{"formula": "beta-MgH2", "sg": "Pa-3, #205", "case": "carriers: holes", "xc": "a thermal average over PBEsol's bands (fitted to HSE06's)", "m*_h,cond (HSE06 bands) [m₀]": 0.695}
{"formula": "NaZnP", "sg": "F-43m, #216", "case": "carriers: holes", "xc": "a thermal average over PBEsol's bands (fitted to HSE06's, with spin-orbit coupling)", "m*_h,cond (HSE06 bands) [m₀]": 0.726}